Within r²SCAN+U and HSE06, LuCrO4 [I4122] is found to have a band center of the strongest IR absorption of 777 cm^-1, a highest infrared intensity among the vibrational modes of 2267 km/mol, a total infrared absorption intensity of 5700 km/mol and a maximum polar-mode LO frequency ωLO of 948 cm^-1.
Within DFT-r2SCAN, Cs2HgF4 [I4/mmm] is found to have a band center of the strongest IR absorption of 341 cm^-1, a highest infrared intensity among the vibrational modes of 372 km/mol, a total infrared absorption intensity of 1285 km/mol and a maximum polar-mode LO frequency ωLO of 383 cm^-1.
Within DFT-r2SCAN, SrErCuS3 [Cmcm] is found to have a band center of the strongest IR absorption of 193 cm^-1, a highest infrared intensity among the vibrational modes of 692 km/mol, a total infrared absorption intensity of 1996 km/mol and a maximum polar-mode LO frequency ωLO of 303 cm^-1.
Sr2FeAl3O8 [P21] was studied in r²SCAN+U and HSE06, where its band center of the strongest IR absorption equals 756 cm^-1, its highest infrared intensity among the vibrational modes equals 1077 km/mol, its total infrared absorption intensity equals 8720 km/mol and its maximum polar-mode LO frequency ωLO equals 904 cm^-1.
Within DFT-r2SCAN, Nb2Pd3Se8 [Pbam] is found to have a band center of the strongest IR absorption of 236 cm^-1, a highest infrared intensity among the vibrational modes of 299 km/mol, a total infrared absorption intensity of 973 km/mol and a maximum polar-mode LO frequency ωLO of 290 cm^-1.
Within r²SCAN+U and HSE06, TiV3O8 [P1] is found to have a band center of the strongest IR absorption of 514 cm^-1, a highest infrared intensity among the vibrational modes of 2079 km/mol, a total infrared absorption intensity of 19218 km/mol and a maximum polar-mode LO frequency ωLO of 983 cm^-1.
Within r²SCAN+rVV10 and r²SCAN, Ba4In2Se2S5 [P4/mbm] is found to have a band center of the strongest IR absorption of 137 cm^-1, a highest infrared intensity among the vibrational modes of 672 km/mol, a total infrared absorption intensity of 4141 km/mol and a maximum polar-mode LO frequency ωLO of 367 cm^-1.
Sn2SeS3 [Pm] was studied in r²SCAN+rVV10 and r²SCAN, where its band center of the strongest IR absorption equals 201 cm^-1, its highest infrared intensity among the vibrational modes equals 721 km/mol, its total infrared absorption intensity equals 2236 km/mol and its maximum polar-mode LO frequency ωLO equals 343 cm^-1.
Within r²SCAN+U and HSE06, LiCaUF8 [I-4] is found to have a band center of the strongest IR absorption of 300 cm^-1, a highest infrared intensity among the vibrational modes of 605 km/mol, a total infrared absorption intensity of 3667 km/mol and a maximum polar-mode LO frequency ωLO of 560 cm^-1.
Cs2LiInCl6 [R-3m] was studied in r²SCAN+rVV10 and r²SCAN, where its band center of the strongest IR absorption equals 253 cm^-1, its highest infrared intensity among the vibrational modes equals 428 km/mol, its total infrared absorption intensity equals 1791 km/mol and its maximum polar-mode LO frequency ωLO equals 314 cm^-1.
O3-NaVS2 was studied in r²SCAN+U and HSE06, where its band center of the strongest IR absorption equals 263 cm^-1, its highest infrared intensity among the vibrational modes equals 736 km/mol, its total infrared absorption intensity equals 1662 km/mol and its maximum polar-mode LO frequency ωLO equals 381 cm^-1.
Within DFT-r2SCAN, 21H-silicon carbide [P3m1] is found to have a band center of the strongest IR absorption of 800 cm^-1, a highest infrared intensity among the vibrational modes of 1217 km/mol, a total infrared absorption intensity of 2583 km/mol and a maximum polar-mode LO frequency ωLO of 978 cm^-1. Experimentally, SiC (cubic, F-43m) has a zone-centre LO phonon of 972 cm⁻¹.
Cu2ZrSe3 [C2/m] was studied in DFT-r2SCAN, where its band center of the strongest IR absorption equals 185 cm^-1, its highest infrared intensity among the vibrational modes equals 403 km/mol, its total infrared absorption intensity equals 1097 km/mol and its maximum polar-mode LO frequency ωLO equals 281 cm^-1.
Within r²SCAN+rVV10 and r²SCAN, Tl4O3 [P21/m] is found to have a band center of the strongest IR absorption of 188 cm^-1, a highest infrared intensity among the vibrational modes of 1342 km/mol, a total infrared absorption intensity of 6015 km/mol and a maximum polar-mode LO frequency ωLO of 429 cm^-1.
Cu4O3 [I41/amd] was studied in PBEsol+U, where its band center of the strongest IR absorption equals 601 cm^-1, its highest infrared intensity among the vibrational modes equals 701 km/mol, its total infrared absorption intensity equals 1979 km/mol and its maximum polar-mode LO frequency ωLO equals 657 cm^-1.
Within DFT-r2SCAN, Ba2Ag2TeSF2 [P4mm] is found to have a band center of the strongest IR absorption of 198 cm^-1, a highest infrared intensity among the vibrational modes of 489 km/mol, a total infrared absorption intensity of 2112 km/mol and a maximum polar-mode LO frequency ωLO of 333 cm^-1.